Simulation summary

According to hybrid DFT (HSE06), the (101) face of tetragonal RhAuIn₄ intermetallic (P4/mmm) (thickness t = 3.7 Å) has a computed bandgap of 0.00 eV.
According to DFT (r2SCAN), tetragonal YLuTa₂O₈ (yttrium lutetium tantalum oxide) (I-4) has a formation energy from the elements of -3.56 eV atom⁻¹.
According to DFT (r2SCAN), neutral v_La (site 1 of 3) in tetragonal Bi₂La₇N₂Sb (I4/mmm) (24-atom simulation cell) has an electronic DOS in a window of about ±0.4 eV centered on the Fermi energy of 0.727 states/eV per atom.
According to hybrid DFT (HSE06), Sc_Y (12-fold site) in monoclinic Y₄CuIn intermetallic (P2₁/m) (1/16 substitution) has an energy of substitution of 0.17 eV.
At the DFT (r2SCAN) level, monoclinic Al₃As₄GaIn₂N₂ (Cm) (remark: doubtful: the cell and its end members may not have kept one structure) shows an energy of mixing ΔE_mix (reference states: In₅GaN₂As₄ and Al₅GaN₂As₄, both in space group Cm) of 58.52 meV per atom.
At the SevenNet-l3i5 (machine-learned potential) level, Rh substituting for Ga in wolframite-type GaTaO4 (P2/c) (1 in 4) shows an energy of substitution of 3.17 eV.
At the DFT (r2SCAN) level, W_V in wolframite-type InO₄V (P2/c) (1/4 substitution) shows a net spin magnetic moment per cell of 1 μ_B and a max. atomic spin moment ms of 0.384 μ_B.
At the DFT (PBEsol) level, neutral Ta_Ag (next to 6 Ag, 2 Al and 4 Ti) in tetragonal Ti₂TaAg₃Al₆ intermetallic (I4mm) (48-atom cell, μi = μi(pure element)) shows a defect formation enthalpy ΔHf of 0.76 eV.
At the r2SCAN+SOC level, W_Mo (site 3 of 4) in triclinic TaMo₃ intermetallic (P-1) (1/24 substitution) shows an electronic DOS in a window of about ±0.4 eV centered on the Fermi energy of 0.460 states/eV per atom.
According to HISS, the (101) face of tetragonal CdO (cadmium oxide) (I4/m) (thickness t = 10.4 Å) has a CBM depth below vacuum of 4.13 eV.
According to HSE12, LiCa2NSe (P4/mmm) has a computed maximum bandgap in the neighbourhood of the Fermi energy of 2.150 eV and a computed electronic gap between occupied and empty levels of 2.150 eV.
At the DFT (LDA) level, neutral v_Pt (site 2 of 3) in tetragonal Y₂Pt₄CuGe₃ (yttrium platinum copper germanide) (P-4m2) (30-atom cell, μi = μi(pure element)) (remark: doubtful: it includes the strain energy of another functional's geometry) shows a defect formation enthalpy ΔHf of 1.25 eV.
At the DFT (LDA) level, a sheet of monoclinic GeSSe₉Sn₄ (Cm) (1 layer thick) (remark: doubtful) shows a CBM depth below vacuum of 5.68 eV.
According to vdW-DF-cx, Pb_Mg in orthorhombic MgGa intermetallic (Cmcm) (1/12 substitution) has an electronic DOS in a window of about ±0.4 eV centered on the Fermi energy of 0.308 states/eV per atom.
At the DFT (PBEsol) level, hexagonal CScTeY (P6₃mc) shows a volume of 19.5 A^3/atom.
According to DFT (PBEsol), the (11-20) surface of CaNbB4 (P6/mmm) (7.7 Å film) has a surface formation energy of 2.78 J/m^2.